ScCu2Zn9 in P6/mmm
functional: DFT (r2SCAN)
net spin moment: 0.02 μ_B/atom

NbVWRu in F-43m
functional: DFT (r2SCAN)
ΔEf: -0.17 eV per atom